Formula	Space group	Theory	net magnetization [μB/atom]
ZrWCoSi2	#119	DFT-PBEsol	0.23